optB88-vdW//rev-vdW-DF2 predicts that *C2H2 → *CHC + *H on Mo5Si3(110) (Si-terminated) (remark: the same calculation in rev-vdW-DF2 missed its lab check) has a forward barrier Ea,fwd, referenced to the adsorbed reactant of 1.71 eV and a transition-state energy referenced to the vapour-phase reactant of -0.94 eV.

optB88-vdW//rev-vdW-DF2 gives the reaction Ta(C2H5)(CH3)3Cl* → Ta(CH3)3Cl* + C2H5* on Al-terminated Al3Ta(110) (remark: this method puts whole depositions too far uphill) a reaction energy relative to isolated adsorbed species, without coadsorbate interactions of -0.91 eV.